DFT results

1. Cs2KCr3H12 (cesium potassium chromium hydride) (R-3m): r2SCAN energy gain ΔE of the spin-spiral (SS) state vs. the lowest collinear state 7.8 meV per magnetic atom, spin-spiral rotation angle per unit length 364 ° per nm, spin-spiral period length 2π/q 10 Å, departure from collinearity between the closest mutually rotated neighbouring moments in the spiral 60 °
2. Cu5FeSc6O13 (P-6m2): r2SCAN+U energy gain ΔE of the spin-spiral (SS) state vs. the lowest collinear state 16.0 meV per magnetic atom, spin-spiral rotation angle per unit length 742 ° per nm, spin-spiral period length 2π/q 5 Å, departure from collinearity between the closest mutually rotated neighbouring moments in the spiral 60 °